According to HSE06 ΔSCF on r²SCAN+rVV10 geometries, a Cl atom (bonded to Ga; accepting 2 H bonds from O) of intact adsorbed GaMe2Cl on silanol-terminated SiO$_2$ (α-cristobalite, (101) face) with 4.9 single ≡Si–OH sites per nm² (coverage 0.61 per nm²) (remark: its lab check passed, but had no case like this) has an E$_B$(Cl 2p3/2) (adsorbate-free surface E$_{vac}$ = 0, calibrated to one experimental line) of 204.27 eV.
According to PBEsol ΔSCF on r²SCAN+rVV10 geometries, a Cl atom (in ClH2Si; bonded to Si) of reacted SiH2Cl2 (split into ClH2Si (on N) and Cl (on Si)) on bare β-Si3N4(10-10) (coverage 0.76 per nm²) (remark: its lab check passed, but had no case like this; other products may be lower) has an E$_B$(Cl 2p3/2) (adsorbate-free surface E$_{vac}$ = 0, calibrated to one experimental line) of 205.40 eV.
At the RPBE ΔSCF on r²SCAN+rVV10 geometries level, a Cl atom (in ClGa; bonded to Ga) of reacted GaCl3 (split into ClGa (on Rh) and 2 × Cl (on Rh)) on pristine Rh(111) (coverage 1.01 per nm²) (remark: its lab check passed, but had no case like this; other products may be lower; a charge-transfer final state, so the main line may lie higher) shows a Cl 2p3/2 binding energy (referenced to the Fermi level, calibrated to one measured line) of 198.37 eV.
According to HSE06 ΔSCF on r²SCAN+rVV10 geometries, a Cl atom (bonded to Al; accepting an H bond from O; one of 3 alike) of intact adsorbed AlCl3 on AlN(0001) with H$_2$O adsorbed on a quarter of the first-layer Al atoms and OH on all the others (coverage 1.00 per nm²) (remark: its lab check passed, but had no case like this; the slab has an unscreened polarization field; the surface is metastable, as it has a lower form; the slab's own field lowers the top's lines by roughly 0.55 eV against the substrate's; a bond of the surface opens) has an E$_B$(Cl 2p3/2) (adsorbate-free surface E$_{vac}$ = 0, calibrated to one experimental line) of 202.59 eV.
At the PBEsol ΔSCF on r²SCAN+rVV10 geometries level, a Cl atom (bonded to Hf, and to Zn of the surface; one of 3 alike) of intact adsorbed HfCl4 on hydroxylated wurtzite ZnO(0001), with 5.6 bridging OH per nm² (coverage 0.92 per nm²) (remark: its lab check passed, but had no case like this; the slab has an unscreened polarization field; the slab's own field lowers the top's lines by roughly 0.2 eV against the substrate's; a bond of the surface opens) shows an E$_B$(Cl 2p3/2) (adsorbate-free surface E$_{vac}$ = 0, calibrated to one experimental line) of 202.42 eV.
According to r²SCAN ΔSCF on r²SCAN+rVV10 geometries, a Cl atom (in Cl3OW; bonded to W, and to Ir of the surface; one of 3 alike) of reacted WOCl4 (split into Cl3OW (on Ir and O) and Cl (on Ir)) on Ir(111)-(2×2) with 0.25 ML of O in fcc sites (coverage 0.98 per nm²) (remark: its lab check passed, but had no case like this; other products may be lower) has a Cl 2p3/2 binding energy (referenced to the Fermi level, calibrated to one measured line) of 198.69 eV.
At the r²SCAN ΔSCF on r²SCAN+rVV10 geometries level, a Cl atom (bonded to B; Cl-B 1.90 Å; one of 2 alike) of intact adsorbed BCl3 on bare GaAs(110) (coverage 0.74 per nm²) (remark: its lab check passed, but had no case like this) shows an E$_B$(Cl 2p3/2) (adsorbate-free surface E$_{vac}$ = 0, calibrated to one experimental line) of 204.26 eV.
At the HSE06 ΔSCF on r²SCAN+rVV10 geometries level, a surface Cl atom (bonded to Al; accepting an H bond from O; 0.2 Å below the adsorbate-free surface's top heavy atom) beside the adsorbed product of the step O-H* + SiH(NMe2)3 → O-SiH(NMe2)2* + HNMe2 on chlorinated α-Al2O3(0001), with 5.1 terminal Cl and 5.1 bridging OH per nm² (coverage 0.73 per nm²) (remark: its lab check passed, but had no case like this; the product may have lower forms) shows an E$_B$(Cl 2p3/2) (adsorbate-free surface E$_{vac}$ = 0, calibrated to one experimental line) of 205.21 eV.
According to r²SCAN ΔSCF on r²SCAN+rVV10 geometries, a Cl atom (bonded to 2 Zr of the surface) of reacted PCl3 (split into Cl2P (on O and Zr) and Cl (on Zr)) on clean monoclinic ZrO$_2$($\bar{1}$11) slab (coverage 0.75 per nm²) (remark: its lab check passed, but had no case like this; other products may be lower) has an E$_B$(Cl 2p3/2) (adsorbate-free surface E$_{vac}$ = 0, calibrated to one experimental line) of 203.26 eV.
At the r²SCAN ΔSCF on r²SCAN+rVV10 geometries level, a Cl atom (in Cl4Ta; bonded to Ta; one of 2 alike) of the adsorbed product of the step O-H* + TaCl5 → O-TaCl4* + HCl on amorphous HfO2 with 6.7 OH per nm² (coverage 0.84 per nm²) (remark: its lab check passed, but had no case like this; one small patch, and a learned potential made the glass; the product may have lower forms) shows an E$_B$(Cl 2p3/2) (adsorbate-free surface E$_{vac}$ = 0, calibrated to one experimental line) of 203.46 eV.
According to RPBE ΔSCF on r²SCAN+rVV10 geometries, a Cl atom (in Cl3Hf; bonded to Hf) of the adsorbed product of the step HfCl4 → HfCl3* + Cl* on pristine Ta(110) (coverage 0.81 per nm²) (remark: its lab check passed, but had no case like this; the product may have lower forms; a charge-transfer final state, so the main line may lie higher) has a Cl 2p3/2 binding energy (referenced to the Fermi level, calibrated to one measured line) of 198.90 eV.
At the HSE06 ΔSCF on r²SCAN+rVV10 geometries level, a Cl atom (in Cl3Zr; bonded to Zr) of reacted ZrCl4 (split into Cl3Zr (on Ga and O) and Cl (on Ga)) on adsorbate-free β-Ga$_2$O$_3$(010) (coverage 0.73 per nm²) (remark: its lab check passed, but had no case like this; the surface is metastable, as it has a lower form; other products may be lower) shows an E$_B$(Cl 2p3/2) (adsorbate-free surface E$_{vac}$ = 0, calibrated to one experimental line) of 203.66 eV.
According to RPBE ΔSCF on r²SCAN+rVV10 geometries, a Cl atom (in CH3AlCl2; bonded to Al, and to Ti of the surface; one of 2 alike) of reacted AlMeCl2 (inserted into a surface bond) on clean (001) face of TiSi$_2$ in the C54 structure (coverage 0.64 per nm²) (remark: its lab check passed, but had no case like this; the thin slab distorts; the surface is metastable, as it has a lower form; other products may be lower) has a Cl 2p3/2 binding energy (referenced to the Fermi level, calibrated to one measured line) of 199.17 eV.
At the RPBE ΔSCF on r²SCAN+rVV10 geometries level, a Cl atom (bonded to 3 W of the surface) of reacted SiMe3Cl (split into C3H9Si (on O) and Cl (on W)) on W(110), with half a layer of O in threefold hollows (2×1) (coverage 0.88 per nm²) (remark: its lab check passed, but had no case like this; other products may be lower) shows a Cl 2p3/2 binding energy (referenced to the Fermi level, calibrated to one measured line) of 199.26 eV.
According to PBEsol ΔSCF on r²SCAN+rVV10 geometries, a Cl atom (bonded to 3 Y of the surface) of reacted SiMe3Cl (split into C3H9Si (on O) and Cl (on Y)) on hydroxylated bixbyite Y2O3(111), with 3.1 bridging OH per nm² (coverage 0.52 per nm²) (remark: its lab check passed, but had no case like this; other products may be lower) has an E$_B$(Cl 2p3/2) (adsorbate-free surface E$_{vac}$ = 0, calibrated to one experimental line) of 202.33 eV.
At the PBEsol ΔSCF on r²SCAN+rVV10 geometries level, a Cl atom (bonded to Ti, and to Ti of the surface; one of 3 alike) of intact adsorbed TiCl4 on clean anatase TiO$_2$(101) (coverage 0.86 per nm²) (remark: its lab check passed, but had no case like this) shows an E$_B$(Cl 2p3/2) (adsorbate-free surface E$_{vac}$ = 0, calibrated to one experimental line) of 203.72 eV.
At the PBEsol ΔSCF on r²SCAN+rVV10 geometries level, a Cl atom (bonded to Si) of intact adsorbed SiMeCl3 on pristine Mo(110) (coverage 0.89 per nm²) (remark: its lab check passed, but had no case like this; at best metastable, as a reacted form is lower; the hole is probably overscreened in this small cell; a charge-transfer final state, so the main line may lie higher) shows a Cl 2p3/2 binding energy (referenced to the Fermi level, calibrated to one measured line) of 200.69 eV.
At the PBEsol ΔSCF on r²SCAN+rVV10 geometries level, a Cl atom (in Cl3Zr; bonded to Zr; one of 3 alike) of reacted ZrCl4 (split into Cl3Zr (on O) and Cl (with no bond to the surface)) on Si(111), with one OH on each top Si atom (coverage 0.87 per nm²) (remark: its lab check passed, but had no case like this; an idealized termination; other products may be lower) shows an E$_B$(Cl 2p3/2) (adsorbate-free surface E$_{vac}$ = 0, calibrated to one experimental line) of 203.16 eV.
At the RPBE ΔSCF on r²SCAN+rVV10 geometries level, a Cl atom (in Cl3Si; bonded to Si; accepting 2 H bonds from N; one of 3 alike) of the adsorbed product of the step N-H* + SiCl4 → N-SiCl3* + HCl on TiN(111) with a full NH adlayer extending the nitrogen sublattice (coverage 1.08 per nm²) (remark: its lab check passed, but had no case like this; an idealized termination; the product may have lower forms) shows a Cl 2p3/2 binding energy (referenced to the Fermi level, calibrated to one measured line) of 200.41 eV.
According to PBEsol ΔSCF on r²SCAN+rVV10 geometries, a Cl atom (bonded to 3 Pt of the surface) of the adsorbed product of the step TaCl5 → TaCl4* + Cl* on pristine Pt(111) (coverage 0.94 per nm²) (remark: its lab check passed, but had no case like this; the program warned about the relaxation's electronic state; the product may have lower forms) has a Cl 2p3/2 binding energy (referenced to the Fermi level, calibrated to one measured line) of 198.54 eV.
According to RPBE ΔSCF on r²SCAN+rVV10 geometries, a Cl atom (in Cl4W; bonded to W) of reacted WCl6 (split into Cl4W (on Ru) and 2 × Cl (on Ru)) on bare Ru(0001) (coverage 0.99 per nm²) (remark: its lab check passed, but had no case like this; other products may be lower) has a Cl 2p3/2 binding energy (referenced to the Fermi level, calibrated to one measured line) of 198.17 eV.
According to r²SCAN ΔSCF on r²SCAN+rVV10 geometries, a Cl atom (bonded to Si of the surface) of reacted NbCl5 (split into Cl3Nb (on Ni and Si), Cl (on Si) and Cl (on Ni and Si)) on bare NiSi(010), in the setting Pnma, whose b is the shortest axis (coverage 0.89 per nm²) (remark: its lab check passed, but had no case like this; the thin slab distorts; the surface is metastable, as it has a lower form; other products may be lower) has a Cl 2p3/2 binding energy (referenced to the Fermi level, calibrated to one measured line) of 198.32 eV.
At the RPBE ΔSCF on r²SCAN+rVV10 geometries level, a Cl atom (in Cl3Ti; bonded to Ti, and to Al of the surface; one of 2 alike) of the adsorbed product of the step TiCl4 → TiCl3* + Cl* on pristine Al(111) (coverage 0.91 per nm²) (remark: its lab check passed, but had no case like this; the product may have lower forms) shows a Cl 2p3/2 binding energy (referenced to the Fermi level, calibrated to one measured line) of 198.96 eV.
According to PBEsol ΔSCF on r²SCAN+rVV10 geometries, a Cl atom (bonded to Si of the surface) of reacted ClF3 (split into Cl (on Si) and 3 × F (on Si)) on Si$_{0.5}$Ge$_{0.5}$(100) surface with OH bound to the Si atom and H to the Ge atom of each dimer, on alternating sides of the row (coverage 0.82 per nm²) (remark: one random arrangement of the alloy; other products may be lower) has an E$_B$(Cl 2p3/2) (adsorbate-free surface E$_{vac}$ = 0, calibrated to one experimental line) of 204.35 eV.
At the HSE06 ΔSCF on r²SCAN+rVV10 geometries level, a Cl atom (bonded to Ge of the surface; one of 2 alike) of reacted GeCl4 (split into Cl2Ge (on Ge) and 2 × Cl (on Ge)) on pristine p(2×2)-reconstructed Ge(100) with buckled dimers (coverage 0.78 per nm²) (remark: its lab check passed, but had no case like this; other products may be lower) shows an E$_B$(Cl 2p3/2) (adsorbate-free surface E$_{vac}$ = 0, calibrated to one experimental line) of 202.81 eV.
At the r²SCAN ΔSCF on r²SCAN+rVV10 geometries level, a Cl atom (bonded to 3 Pd of the surface) of the adsorbed product of the step MoCl5 → MoCl4* + Cl* on pristine Pd(111) (coverage 0.95 per nm²) (remark: its lab check passed, but had no case like this; may be in another magnetic state; the product may have lower forms) shows a Cl 2p3/2 binding energy (referenced to the Fermi level, calibrated to one measured line) of 197.93 eV.
At the PBEsol ΔSCF on r²SCAN+rVV10 geometries level, a Cl atom (bonded to Ga of the surface) of reacted AlCl3 (split into AlCl2 (on Ga and N) and Cl (on Ga)) on bare GaN(10-10) (coverage 1.01 per nm²) (remark: its lab check passed, but had no case like this; other products may be lower) shows an E$_B$(Cl 2p3/2) (adsorbate-free surface E$_{vac}$ = 0, calibrated to one experimental line) of 203.13 eV.
At the r²SCAN ΔSCF on r²SCAN+rVV10 geometries level, a Cl atom (bonded to 4 Cu of the surface) of reacted HCl (split into Cl (on Cu) and H (on Cu)) on pristine Cu(100) (coverage 0.99 per nm²) (remark: other products may be lower) shows a Cl 2p3/2 binding energy (referenced to the Fermi level, calibrated to one measured line) of 198.68 eV.
According to r²SCAN ΔSCF on r²SCAN+rVV10 geometries, a Cl atom (bonded to Mo; one of 2 alike) of intact adsorbed MoO2Cl2 on bare zinc-blende ZnS(110) (coverage 0.82 per nm²) (remark: its lab check passed, but had no case like this; less sure, as electrons probably drifted into a level that the hole pulls down) has an E$_B$(Cl 2p3/2) (adsorbate-free surface E$_{vac}$ = 0, calibrated to one experimental line) of 204.31 eV.
According to r²SCAN ΔSCF on r²SCAN+rVV10 geometries, a Cl atom (in BCl2; bonded to B; one of 2 alike) of reacted BCl3 (split into BCl2 (on C) and Cl (on C)) on bare diamond(100), with symmetric dimers (2×1) (coverage 0.99 per nm²) (remark: its lab check passed, but had no case like this; other products may be lower) has an E$_B$(Cl 2p3/2) (adsorbate-free surface E$_{vac}$ = 0, calibrated to one experimental line) of 205.54 eV.